First-principles data

Compound	Symmetry	Theory	Phonon energy ħω below which 50% of the resistivity ρ(77 K) arises [meV]
Bi1 Pd1	P6_3/mmc	r²SCAN	7.1